Within DFT-r2SCAN, ordered Ga0.5Al0.5N (Cm, #8) is found to have a mean bond length between the N site and its 4 nearest neighbours of 1.920 angstrom. TaP (I41md) (-0.8% biaxial strain in the (001) plane) was studied in MACE-MPA-0 (machine-learned potential), where its strain energy per atom equals 2.622 meV/atom and its mean in-plane normal stress in the tension-positive convention equals -3.381 GPa. the yttrium indium selenide YInSe3 (R3m, #160) was studied in rev-vdW-DF2 (remark: without LO-TO splitting), where its maximum zone-center phonon frequency (no LO-TO splitting) equals 236 cm-1. the lutetium scandium copper oxide LuScCu4O8 (I-4, #82) was studied in DFT-PBEsol, where its ΔE_f equals -1.68 eV/atom.